We ran ωB97M-V//ωB97X-D3(BJ) on gaseous NF2Br (name: bromodifluoroamine) and found that its Br 4p share of the orbital emptied by vertical ionization is 60 %, its N 2p share of the orbital emptied by vertical ionization is 20 %, its F 2p share of the orbital emptied by vertical ionization is 12 %, its N 2s share of the orbital emptied by vertical ionization is 7 % and its root-mean-square radius of the orbital emptied by vertical ionization is 1.6 Å.
When gaseous SO2Br2 (name: dibromodioxosulfur) is calculated with ωB97M-V//ωB97X-D3(BJ), the Br 4p share of the orbital emptied by vertical ionization is 98 % and the root-mean-square radius of the orbital emptied by vertical ionization is 2.1 Å.
When gaseous PtBr2(CO) (name: dibromo(carbonyl)platinum) is calculated with ωB97M-V//ωB97X-D3(BJ), the Br 4p share of the orbital emptied by vertical ionization is 70 %, the Pt 5d share of the orbital emptied by vertical ionization is 30 % and the root-mean-square radius of the orbital emptied by vertical ionization is 2.3 Å.
We ran ωB97M-V//ωB97X-D3(BJ) on gaseous MoO2Br2 (name: dibromodioxomolybdenum) and found that its Br 4p share of the orbital emptied by vertical ionization is 95 %, its O 2p share of the orbital emptied by vertical ionization is 5 % and its root-mean-square radius of the orbital emptied by vertical ionization is 2.3 Å.
When gaseous CF2ClBr (name: bromochlorodifluoromethane) is calculated with ωB97M-V//ωB97X-D3(BJ), the Br 4p share of the orbital emptied by vertical ionization is 80 %, the Cl 3p share of the orbital emptied by vertical ionization is 19 % and the root-mean-square radius of the orbital emptied by vertical ionization is 1.7 Å.
When gaseous SnF3Br (name: bromotrifluorotin) is calculated with ωB97M-V//ωB97X-D3(BJ), the Br 4p share of the orbital emptied by vertical ionization is 95 % and the root-mean-square radius of the orbital emptied by vertical ionization is 1.3 Å.
We ran ωB97M-V//ωB97X-D3(BJ) on gaseous CaBr2 (name: calcium dibromide) and found that its Br 4p share of the orbital emptied by vertical ionization is 99 % and its root-mean-square radius of the orbital emptied by vertical ionization is 2.8 Å.
When gaseous PF2Br (name: bromodifluorophosphine) is calculated with ωB97M-V//ωB97X-D3(BJ), the Br 4p share of the orbital emptied by vertical ionization is 51 %, the P 3p share of the orbital emptied by vertical ionization is 20 %, the P 3s share of the orbital emptied by vertical ionization is 16 %, the F 2p share of the orbital emptied by vertical ionization is 10 % and the root-mean-square radius of the orbital emptied by vertical ionization is 1.8 Å.
When gaseous Ru(allyl)Br(CO)3 (name: (allyl)bromotricarbonylruthenium) is calculated with ωB97M-V//ωB97X-D3(BJ), the Br 4p share of the orbital emptied by vertical ionization is 78 %, the Ru 4d share of the orbital emptied by vertical ionization is 10 %, the C 2p share of the orbital emptied by vertical ionization is 8 % and the root-mean-square radius of the orbital emptied by vertical ionization is 1.8 Å.
When gaseous RuBr2(CO)3 (name: dibromotricarbonylruthenium) is calculated with ωB97M-V//ωB97X-D3(BJ), the Br 4p share of the orbital emptied by vertical ionization is 88 %, the Ru 4d share of the orbital emptied by vertical ionization is 9 % and the root-mean-square radius of the orbital emptied by vertical ionization is 1.7 Å.